Simulation summary

Compound, Space group, System, Functional, Remark, Result
MgZnSe2, P-4m2, "Au on Zn's site, an ordered alloy", DD-RSH-CAM, this method missed its lab check on levels, emission bandwidth at 300 K for electron capture by a center of charge 0 0.32 eV
rhombohedral indium monoselenide, -, interstitial Cr, hybrid DFT (HSE06), a lower state may be missing; this method missed its lab check on levels, emission bandwidth at 300 K for electron capture by a center of charge +2 0.22 eV
ordered In0.25Al0.75As, No. 215, "C incorporated on the Al sublattice, an ordered alloy", hybrid DFT (HSE06), this method missed its lab check on levels, PL band width W(300 K) for hole capture by the 0 state 0.25 eV
ordered In0.25Al0.75P, No. 215, "Li incorporated on the In sublattice, an ordered alloy", DD-RSH-CAM, -, emission bandwidth at 300 K for electron capture by a center of charge -1 0.38 eV
ordered Ga0.75Al0.25P, No. 215, "Sb incorporated on the Al sublattice, an ordered alloy", DD-RSH-CAM, -, PL band width W(300 K) for hole capture by the +1 state 0.30 eV
cubic ceria, -, interstitial P, DD-RSH-CAM, a lower state may be missing; an unsure finite-size correction; this method missed its lab check on levels, PL band width W(300 K) for hole capture by the +4 state 0.73 eV
sphalerite-type cadmium telluride, -, Nb incorporated on the Cd sublattice, DD-RSH-CAM, -, PL band width W(300 K) for hole capture by the 0 state 0.29 eV
ordered Sc0.125Al0.875N, No. 8, "Au incorporated on the Al sublattice, an ordered alloy, on the 2a site with 4 N neighbours at a mean 1.91 Å", DD-RSH-CAM, -, emission bandwidth at 300 K for electron capture by a center of charge -1 0.53 eV
ordered ZnSe0.25S0.75, No. 215, "interstitial Ni, an ordered alloy", hybrid DFT (HSE06), a lower state may be missing; this method missed its lab check on levels, PL band width W(300 K) for hole capture by the 0 state 0.39 eV
InAlP2, P-4m2, Ti on In's site, hybrid DFT (HSE06), this method missed its lab check on levels, emission bandwidth at 300 K for electron capture by a center of charge +1 0.28 eV
luzonite-type Ga0.75Al0.25As, -, "interstitial Ta, an ordered alloy", DD-RSH-CAM, a lower state may be missing; this method missed its lab check on levels, PL band width W(300 K) for hole capture by the +1 state 0.22 eV
ordered Mg0.125Zn0.875Se, No. 216, "interstitial Fe, an ordered alloy", DD-RSH-CAM, a lower state may be missing; this method missed its lab check on levels, PL band width W(300 K) for hole capture by the +1 state 0.46 eV
ordered Mg0.25Zn0.75Se, No. 215, "Ta incorporated on the Zn sublattice, an ordered alloy", DD-RSH-CAM, -, emission bandwidth at 300 K for electron capture by a center of charge +2 0.34 eV
zircon (ZrSiO4), -, W incorporated on the Zr sublattice, hybrid DFT (HSE06), -, emission bandwidth at 300 K for electron capture by a center of charge +2 0.74 eV
Al7BN8, Cm, "interstitial W, an ordered alloy", hybrid DFT (HSE06), a lower state may be missing; this method missed its lab check on levels, emission bandwidth at 300 K for electron capture by a center of charge +1 0.67 eV
silicon carbodiimide nitride (Si2CN4), No. 41, interstitial Mn, hybrid DFT (HSE06), a lower state may be missing; this method missed its lab check on levels, emission bandwidth at 300 K for electron capture by a center of charge +2 0.71 eV
hafnium silicate (HfSiO4), No. 141, N incorporated on the O sublattice, hybrid DFT (HSE06), not checked against measurements, emission bandwidth at 300 K for electron capture by a center of charge 0 0.78 eV
cubic zinc telluride, -, Pd incorporated on the Zn sublattice, DD-RSH-CAM, -, emission bandwidth at 300 K for electron capture by a center of charge 0 0.25 eV
ordered Ga0.25Al0.75P, No. 215, "Sn incorporated on the P sublattice, an ordered alloy", hybrid DFT (HSE06), not checked against measurements, emission bandwidth at 300 K for electron capture by a center of charge 0 0.32 eV
wurtzite beryllium oxide, -, interstitial C, hybrid DFT (HSE06), a lower state may be missing; this method missed its lab check on levels, PL band width W(300 K) for hole capture by the -1 state 1.05 eV
YAG (Y3Al5O12), Ia-3d, Li on Y's site, DD-RSH-CAM, -, emission bandwidth at 300 K for electron capture by a center of charge -1 0.83 eV
zincblende aluminum phosphide, No. 216, Li incorporated on the Al sublattice, DD-RSH-CAM, a charge may not be stable, emission bandwidth at 300 K for electron capture by a center of charge -1 0.35 eV
monoclinic As2Se3, P21/c, "Bi on Se's site, on the 4e site with 2 As neighbours at a mean 2.45 Å", hybrid DFT (HSE06), not checked against measurements, PL band width W(300 K) for hole capture by the -1 state 0.20 eV
rhombohedral lanthanum aluminate, No. 167, interstitial Ni, DD-RSH-CAM, a lower state may be missing; this method missed its lab check on levels, emission bandwidth at 300 K for electron capture by a center of charge +2 0.87 eV